Formula & Method & Remark & Result \\
\hline
a-Ge–Sb–Te (34 at.% Ge, 36 at.% Sb and 30 at.% Te) & r²SCAN+rVV10 & a learned potential made the glass & mass density 5.794 g/cm³; Young's modulus E 35.042 GPa; mean coordination 3.150; average bond length d_avg 2.738 Å; formation energy per atom 0.098 eV atom⁻¹ \\
amorphous hafnium silicon oxide (Si/(Hf+Si) = 0.37) & r²SCAN+rVV10 & a learned potential made the glass & mass density 6.676 g/cm³; Young's modulus E 110.186 GPa; mean coordination of the cations 5.400; average bond length d_avg 1.971 Å; formation energy per atom -3.401 eV atom⁻¹ \\
amorphous Nb40Ti38La22 oxide & r²SCAN+rVV10 & a learned potential made the glass & mass density 4.904 g/cm³; Young's modulus E 95.427 GPa; mean coordination of the cations 6.144; average bond length d_avg 2.118 Å; formation energy per atom -3.247 eV atom⁻¹ \\
a-Si-Al-B-O-N (cation ratio Si:Al:B = 82:11:7, N/(N+O) = 0.1) & r²SCAN+rVV10 & a learned potential made the glass & mass density 2.340 g/cm³; Young's modulus E 78.804 GPa; mean coordination of the cations 3.921; average bond length d_avg 1.637 Å; formation energy per atom -2.710 eV atom⁻¹ \\
amorphous Si94Al6 oxynitride with 63% N & r²SCAN+rVV10 & a learned potential made the glass & mass density 2.905 g/cm³; Young's modulus E 199.889 GPa; mean coordination of the cations 4.050; average bond length d_avg 1.720 Å; formation energy per atom -1.691 eV atom⁻¹ \\
a-HfSiAlOx (Hf:Si:Al = 60:21:19) & r²SCAN+rVV10 & a learned potential made the glass & mass density 6.86 g/cm³ \\
amorphous Sb50Ge17Se33 & r²SCAN+rVV10 & a learned potential made the glass & mass density 5.50 g/cm³ \\
amorphous aluminum titanium oxide (Ti/(Al+Ti) = 0.22) & r²SCAN+rVV10 & a learned potential made the glass & mass density 3.35 g/cm³ \\
a-Ge–Sb–Se (44 at.% Ge, 25 at.% Sb and 31 at.% Se) & r²SCAN+rVV10 & a learned potential made the glass & mass density 5.165 g/cm³; Young's modulus E 36.837 GPa; mean coordination 3.203; average bond length d_avg 2.574 Å; formation energy per atom -0.003 eV atom⁻¹ \\
a-TaBaTiNbOx (Ta:Ba:Ti:Nb = 52:19:17:12) & r²SCAN+rVV10 & a learned potential made the glass & mass density 6.34 g/cm³ \\
amorphous Hf50Al25La25 oxynitride with 11% N & r²SCAN+rVV10 & a learned potential made the glass & mass density 7.40 g/cm³ \\
a-Ga–Sb–Se (12 at.% Ga, 38 at.% Sb and 50 at.% Se) & r²SCAN+rVV10 & a learned potential made the glass & mass density 5.242 g/cm³; Young's modulus E 24.492 GPa; mean coordination 2.840; average bond length d_avg 2.626 Å; formation energy per atom -0.255 eV atom⁻¹ \\